At the r2SCAN meta-GGA level, a Ga atom (bonded to 4 O; 3.86 Å from the defect) at interstitial H (charge -1; as H on metal; nearest metals In at 1.9 Å, In at 2.0 Å, Zn at 2.8 Å, In at 2.9 Å and Ga at 3.2 Å) in amorphous In-Ga-Zn oxide (In:Ga:Zn = 1:4:1) (remark: such values missed their lab check; a learned potential made the glass; usually not the lowest form at this charge) shows a gallium-71 quadrupolar coupling C_Q of 15.8 MHz and an electric field gradient asymmetry parameter of 0.61.